Simulation summary

Ba2MnO4 (No. 139); BEEF-vdW (remark: doubtful: it includes the strain energy of another functional's geometry); E_form -2.46 eV atom⁻¹
Cs2S4ScY (No. 164); DD-PBE0; calculated band gap 3.12 eV
HfPd6Zr (No. 123); DFT-r2SCAN; crystal density 11.87 g/cm3; mean NN distance 2.815 Å; lattice constant a 3.989 Å; c-axis lattice parameter 15.96 Å; average distance from the Zr site to its 12 nearest neighbors 2.826 Å
Zn4HgSeTe4 (I4mm); DFT (LDA); E_form -0.18 eV atom⁻¹